Simulation summary

r2SCAN with semicore states gives an O atom (bonded to 2 In and 1 Ga at 1.82 to 2.16 Å) in non-crystalline In–Ga–Zn oxide with [In]:[Ga]:[Zn] = 10:1:1 (melt-quench model no. 5, without defects) (remark: such values missed their lab check; a learned potential made the glass) an electric quadrupole coupling constant C_Q of the O-17 nucleus of 5.14 MHz.